| formula | system | functional | remark | result |
|---|---|---|---|---|
| a-InGaZnO (In:Ga:Zn = 5:1:6) | Zn atom (with a share of the trapped electrons; neighbours O at 1.96, 2.04 and 2.07 Å; nearest metal Zn at 2.36 Å; 3.18 Å from the defect) at interstitial H (charge -1; as a hydroxyl; nearest metals Zn at 2.3 Å, In at 2.5 Å, Ga at 2.8 Å, In at 3.0 Å and Zn at 3.2 Å) | HSE06 on r2SCAN geometries | such values missed their lab check; a learned potential made the glass; it may ionize in a larger cell; metals trap two of the electrons, and in HSE06 such forms are almost never as stable as charge +1; includes a lasting rearrangement of the glass | C_Q (e²qQ/h) of ⁶⁷Zn -21.3 MHz; electric-field-gradient (EFG) asymmetry η 0.49 |
| clean W(110) single-crystal surface | ordered monolayer of the thiol C6H6S (R-SH → RS* + ½ H2, R = phenyl), 2-molecule cell, 4.04 molecules/nm² | rev-vdW-DF2 | a ring has leant over, and binds through its carbons | average number of bonds to the surface 5.5 per molecule; mean C_ads–W_surf bond length 2.42 Å |